Computed values

Li3TaTe4 (I-42m), temperature: 300
functional: Boltzmann equation in r2SCAN
orientation-averaged phonon thermal conductivity at 300 K from r²SCAN Boltzmann transport calculations: 1.14 W/mK
lattice thermal conductivity along the least conductive direction at 300 K (BTE, r2SCAN): 1.07 W/mK
max/min LTC anisotropy at 300 K (DFT-r2SCAN + BTE): 1.11
mean phonon Γ/ω (r2SCAN, 300 K): 5.3 %
fractional contribution of intermode tunnelling to κ$_{ph}$ at T = 300 K from the phonon Boltzmann equation in r2SCAN: 8.73 %

ilmenite-type MgSnO3 (R-3), temperature: 300, grain: 20
functional: Boltzmann equation in r2SCAN
orientation-averaged phonon thermal conductivity at 300 K from r²SCAN Boltzmann transport calculations: 14.00 W/mK
lattice thermal conductivity along the least conductive direction at 300 K (BTE, r2SCAN): 13.62 W/mK
max/min LTC anisotropy at 300 K (DFT-r2SCAN + BTE): 1.04
average phonon linewidth-to-frequency ratio at 300 K from the Boltzmann transport equation with r2SCAN: 1.24 %
fractional contribution of intermode tunnelling to κ$_{ph}$ at T = 300 K from the phonon Boltzmann equation in r2SCAN: 2.01 %
r²SCAN κ$_l$,avg at T = 300 K and grain size d = 20 nm: 4.1 W/mK
expt.: MgSnO3 (phase not stated): thermal conductivity 0.0761 W/(cm K) (317.3 K, bulk density 5.18 g/cm3, water absorption 0.26%)

zinc-blende ZnO, temperature: 300
functional: Boltzmann equation in r2SCAN
orientation-averaged phonon thermal conductivity at 300 K from r²SCAN Boltzmann transport calculations: 53.18 W/mK
lattice thermal conductivity along the least conductive direction at 300 K (BTE, r2SCAN): 53.18 W/mK
max/min LTC anisotropy at 300 K (DFT-r2SCAN + BTE): 1.00
average phonon linewidth-to-frequency ratio at 300 K from the Boltzmann transport equation with r2SCAN: 0.72 %
fractional contribution of intermode tunnelling to κ$_{ph}$ at T = 300 K from the phonon Boltzmann equation in r2SCAN: 0.50 %
expt.: ZnO (hexagonal, P63mc): thermal conductivity 54 W/(m K) (300 K, mean over crystal axes)

CuNb3O8 (P-1), temperature: 300
functional: Boltzmann equation in r2SCAN
orientation-averaged phonon thermal conductivity at 300 K from r²SCAN Boltzmann transport calculations: 5.73 W/mK
lattice thermal conductivity along the least conductive direction at 300 K (BTE, r2SCAN): 2.64 W/mK
max/min LTC anisotropy at 300 K (DFT-r2SCAN + BTE): 3.02
average phonon linewidth-to-frequency ratio at 300 K from the Boltzmann transport equation with r2SCAN: 2.49 %
fractional contribution of intermode tunnelling to κ$_{ph}$ at T = 300 K from the phonon Boltzmann equation in r2SCAN: 10.20 %

ZnBe$_2$Se$_3$ (#160), temperature: 300, grain: 20
functional: Boltzmann equation in r2SCAN+rVV10
orientation-averaged phonon thermal conductivity at 300 K from r²SCAN Boltzmann transport calculations: 24.47 W/mK
lattice thermal conductivity along the least conductive direction at 300 K (BTE, r2SCAN): 17.21 W/mK
max/min LTC anisotropy at 300 K (DFT-r2SCAN + BTE): 1.63
average phonon linewidth-to-frequency ratio at 300 K from the Boltzmann transport equation with r2SCAN: 0.58 %
fractional contribution of intermode tunnelling to κ$_{ph}$ at T = 300 K from the phonon Boltzmann equation in r2SCAN: 0.20 %
average κ$_{lat}$ (r2SCAN+vdW, 300 K, grain size 20 nm): 5.3 W/mK

MgAl$_2$O$_4$ spinel, temperature: 300
functional: Boltzmann equation in r2SCAN
orientation-averaged phonon thermal conductivity at 300 K from r²SCAN Boltzmann transport calculations: 35.80 W/mK
lattice thermal conductivity along the least conductive direction at 300 K (r2SCAN): 35.8 W/mK
max/min LTC anisotropy at 300 K (DFT-r2SCAN + BTE): 1.00
average phonon linewidth-to-frequency ratio at 300 K from the Boltzmann transport equation with r2SCAN: 0.77 %
fractional contribution of intermode tunnelling to κ$_{ph}$ at T = 300 K from the phonon Boltzmann equation in r2SCAN: 3.38 %
expt.: thermal conductivity 15 W/(m K) (ceramic)

PdBr$_2$ (#58), temperature: 300
functional: Boltzmann equation in r2SCAN+rVV10
remark: relaxed again to a volume 8% smaller than its try's
orientation-averaged phonon thermal conductivity at 300 K from r²SCAN Boltzmann transport calculations: 2.64 W/mK
lattice thermal conductivity along the least conductive direction at 300 K (BTE, r2SCAN): 0.47 W/mK
max/min LTC anisotropy at 300 K (DFT-r2SCAN + BTE): 14.64
average phonon linewidth-to-frequency ratio at 300 K from the Boltzmann transport equation with r2SCAN: 3.13 %
fractional contribution of intermode tunnelling to κ$_{ph}$ at T = 300 K from the phonon Boltzmann equation in r2SCAN: 2.73 %

kesterite Ag$_2$CdSnSe$_4$, temperature: 300
functional: Boltzmann equation in r2SCAN
orientation-averaged phonon thermal conductivity at 300 K from r²SCAN Boltzmann transport calculations: 0.57 W/mK
lattice thermal conductivity along the least conductive direction at 300 K (BTE, r2SCAN): 0.56 W/mK
max/min LTC anisotropy at 300 K (DFT-r2SCAN + BTE): 1.05
average phonon linewidth-to-frequency ratio at 300 K from the Boltzmann transport equation with r2SCAN: 6.64 %
fractional contribution of intermode tunnelling to κ$_{ph}$ at T = 300 K from the phonon Boltzmann equation in r2SCAN: 19.71 %

ZnGa2SnP4 (I-4), temperature: 300, grain: 20
functional: Boltzmann equation in r2SCAN
orientation-averaged phonon thermal conductivity at 300 K from r²SCAN Boltzmann transport calculations: 47.89 W/mK
lattice thermal conductivity along the least conductive direction at 300 K (BTE, r2SCAN): 46.84 W/mK
max/min LTC anisotropy at 300 K (DFT-r2SCAN + BTE): 1.03
average phonon linewidth-to-frequency ratio at 300 K from the Boltzmann transport equation with r2SCAN: 0.46 %
fractional contribution of intermode tunnelling to κ$_{ph}$ at T = 300 K from the phonon Boltzmann equation in r2SCAN: 0.16 %
r²SCAN κ$_l$,avg at T = 300 K and grain size d = 20 nm: 4.5 W/mK

LiVS$_2$ (#160), temperature: 300
functional: Boltzmann equation in r2SCAN
remark: without scattering by spins
orientation-averaged phonon thermal conductivity at 300 K from r²SCAN Boltzmann transport calculations: 10.43 W/mK
lattice thermal conductivity along the least conductive direction at 300 K (r2SCAN): 2.58 W/mK
ratio of the largest to the smallest principal lattice thermal conductivity at 300 K calculated with r2SCAN: 5.6

VO (Pbcm), temperature: 300, grain: 20
functional: Boltzmann equation in r2SCAN
remark: without scattering by spins
orientation-averaged phonon thermal conductivity at 300 K from r²SCAN Boltzmann transport calculations: 38.69 W/mK
lattice thermal conductivity along the least conductive direction at 300 K (BTE, r2SCAN): 33.16 W/mK
max/min LTC anisotropy at 300 K (DFT-r2SCAN + BTE): 1.47
r²SCAN κ$_l$,avg at T = 300 K and grain size d = 20 nm: 9.8 W/mK

ordered Hf$_{0.5}$Zr$_{0.5}$O$_2$ (#65), temperature: 300, grain: 20
functional: Boltzmann equation in r2SCAN
orientation-averaged phonon thermal conductivity at 300 K from r²SCAN Boltzmann transport calculations: 19.93 W/mK
lattice thermal conductivity along the least conductive direction at 300 K (BTE, r2SCAN): 15.16 W/mK
max/min LTC anisotropy at 300 K (DFT-r2SCAN + BTE): 1.83
average phonon linewidth-to-frequency ratio at 300 K from the Boltzmann transport equation with r2SCAN: 1.73 %
fractional contribution of intermode tunnelling to κ$_{ph}$ at T = 300 K from the phonon Boltzmann equation in r2SCAN: 1.47 %
r²SCAN κ$_l$,avg at T = 300 K and grain size d = 20 nm: 7.7 W/mK